DFT results

single C atom inserted into amorphous Ta<sub>2</sub>N, mean of the supercells, without zero-point correction
functional: PBEsol on rescaled r2SCAN geometries
remark: not checked against measurements; a learned potential made the glass
solution energy at the most stable site (per atom, from diamond): -1.28 eV

single O atom inserted into amorphous W<sub>36</sub>Si<sub>14</sub>N<sub>50</sub>, in one cell, at the most stable site, with nearby atoms Si 1.63, W 2.02, W 2.21 Å away, without zero-point energy
functional: PBEsol on rescaled r2SCAN geometries
remark: not checked against measurements; a learned potential made the glass
solution energy at the most stable site (per atom, from triplet O2 gas): -4.11 eV